An As vacancy in K4LiMg2GaAs4 (I-42m, #121) was studied in the study of a defect in DD-RSH-CAM (with r2SCAN+rVV10's lattice and size correction), where its defect's donor level by DD-RSH-CAM, below the conduction-band bottom equals 0.56 eV, its defect's acceptor level by DD-RSH-CAM, above the valence-band top equals 2.28 eV and its distance of the As vacancy's deepest level from a band edge, by DD-RSH-CAM equals 0.56 eV.

Ac4O3I4 (Pmm2) was studied in G0W0 from r2SCAN, before the exciton, where its calculated band gap by G0W0, before the exciton equals 1.23 eV.

As measured, MgGeO3 (ilmenite, R-3) has a density of 4.97 g/cm³. MgGeO3 (C2/m) was studied in r²SCAN, where its density equals 4.44 g/cm³, its energy above competing phases equals 8 meV/atom and its cohesive energy equals 5.17 eV/atom.

a (10-2)-oriented double perovskite LiLa2SbO6 surface was studied in r²SCAN, where its surface energy equals 1.05 J/m2.

Within r²SCAN, LaBiAl2O6 (Cmc21, #36) is found to have a density-of-states mass of the electrons of 4.53 mₑ, a density-of-states mass of the holes of 4.04 mₑ, an electron mass in the lightest direction of 0.70 mₑ, an electron mass in the heaviest direction of 3.73 mₑ, an electrons' distance to the next band at their edge of 0.03 eV and a holes' least distance to the next band, among the states near their edge of 0.00 eV.

RhPt5Cu2Al2 (Amm2) was studied in r²SCAN, where its net magnetic moment equals 0.00 μB/atom.

Cd2GeSiAsP3 (P1) was studied in r²SCAN, where its formation energy equals -0.21 eV/atom.

Within r²SCAN, La6ThTi4TcSb6O36 (P321, #150) (remark: the magnetic order is undecided) is found to have a largest atomic moment of 1.73 μB, a magnetisation of 0.05 T and a lead of parallel spins over the best other order of -0.2 meV per magnetic atom.